Task: estimate the r2SCAN+rVV10 result for Cs3Nd2HoTe6 in C2/m (remark: 4f levels left out).
Answer: calculated minimum direct energy gap 2.03 eV, calculated band gap with SOC 1.21 eV and calculated smallest same-k valence-to-conduction gap with SOC 1.91 eV

Task: estimate the HSE06 result for NbTi$_{4}$La$_{3}$Ba$_{3}$O$_{18}$ in No. 160.
Answer: calculated minimum direct energy gap 3.99 eV and calculated band gap with SOC 3.98 eV

Q: What does HSE06 give for WTl$_{2}$OF$_{5}$ in No. 107?
A: The calculated minimum direct energy gap is 2.98 eV.

Q: What does r2SCAN+U give for HgNiOsO6 in P312?
A: The calculated minimum direct energy gap is 0.56 eV and the calculated band gap with SOC is 0.00 eV.

Q: What does HSE06 give for TiNpTlO$_{6}$ in No. 149?
A: The calculated minimum direct energy gap is 2.34 eV, the calculated band gap with SOC is 1.99 eV and the calculated smallest same-k valence-to-conduction gap with SOC is 2.05 eV.

Task: estimate the HSE06 result for InAgSiSe$_{4}$ in No. 82.
Answer: calculated minimum direct energy gap 2.47 eV and calculated band gap with SOC 2.35 eV

Task: estimate the HSE06 result for AgNaKP in No. 11.
Answer: calculated minimum direct energy gap 1.97 eV and calculated band gap with SOC 1.49 eV

Task: estimate the HSE06 result for LiMn2O2(PO4)2 in P1.
Answer: calculated minimum direct energy gap 2.68 eV